Q: What does WC give for Au3Ag (Cmmm) (remark: doubtful)?
A: The density of states within about 0.4 eV of the Fermi energy is 0.265 states/eV per atom.

Q: What does optB88-vdW give for the (110) surface plane of tetragonal Sr$_{2}$Ca$_{2}$Mg intermetallic (I4/mmm) (5.9 Å film)?
A: The WF is 2.52 eV.